First-principles data

Formula, Case, Method, Remark, Transition-state energy referenced to the vapour-phase reactant [eV]
acac ligand detachment from Ru(acac)3* to give Ru(acac)2* + acac* on Ru(0001) with Si preadsorbed at 12.6 × 10¹⁴ atoms/cm², "1.59 nm² cell, acac: acetylacetonate", rev-vdW-DF2, "this method missed its lab check on clean surfaces' barriers; the layer has a lower arrangement that the search missed; the search may have missed a lower arrangement of the layer; the path may rise further; only an estimate, as no saddle converged", -0.28